| crystal | symmetry | system | theory | G₀W₀/r²SCAN gap difference Eg(direct) − Eg(fundamental) [eV] |
|---|---|---|---|---|
| anti-Ruddlesden–Popper Ba4As2O | I4/mmm | - | G0W0@r²SCAN | 0.00 |
| Ca₂ZnH₆ | #225 | start: r²SCAN | G0W0@r²SCAN | 0.00 |
| CsNbMoO₆ | #46 | start: r²SCAN | G0W0@r²SCAN | 0.05 |
| LaMoN3 | R3c | - | G0W0@r²SCAN | 0.38 |
| IrPS | P213 | start: r²SCAN | G0W0@r²SCAN | 0.57 |